Simulation summary

KYSeS (C2/m) | PBEsol (remark: doubtful: it relaxed to a cell whose proportions differ from the given one's by over 8%) | bulk elastic modulus 41 GPa
SiGeS4 (P21) | LDA | bulk elastic modulus 21 GPa